Compound  Space group  Theory  Result
fluorite-type praseodymium dihydride  -  r2SCAN  plasma frequency 4.25 eV; vF,rms 6.17 ×10⁵ m/s; electrical resistivity times electron MFP 17.0 ×10⁻¹⁶ Ω m²
CsAlTe2  C2/c  HSE06  calculated Eg 2.78 eV
monoclinic AgMg3(CO3)4  C2  r2SCAN  TCW 0.81 K
monoclinic Sr2AgAuO4  C2/m  r2SCAN  V/N 15.6 A^3/atom
low-temperature clinopyroxene LiVSi2O6  -  r²SCAN+U shifted to the HSE06 gap  refractive index at 589 nm at 35° to the c axis 1.71; RI at 589 nm (along b) 1.77; refractive index at 589 nm in a direction 49° from the a axis 1.78
monoclinic Zn2Sn3O8  C2/m  r2SCAN  enthalpy of formation -1.69 eV per atom
monoclinic RbTlFe2Cl8  C2/m  r²SCAN+U+rVV10  me* 48.00 m0
triclinic Lu3Y5O12  P1  r2SCAN  per-atom electron population of the occupied Lu(5d) states 1.2; centre of gravity of the occupied Lu 5d states with respect to the top of the valence band -2.25 eV; per-atom electron population of the occupied Lu(4f) states 14; centre of gravity of the occupied Lu 4f states with respect to the top of the valence band -1.46 eV; per-atom electron population of the occupied Y(4d) states 1.2; centre of gravity of the occupied Y 4d states with respect to the top of the valence band -2.25 eV
hexagonal lanthanum monosulfide  P63/mmc  r²SCAN+rVV10  wavelength at the reflectance minimum 460 nm; reflectance at the dip 15 %
Sc3Te4  Cmmm  r²SCAN+rVV10  enthalpy of formation -1.44 eV per atom
triclinic C7H2BrF4NO  P-1  HSE06  calculated Eg 3.69 eV
monoclinic KCaCuH4  P21/m  HSE06  calculated Eg 3.79 eV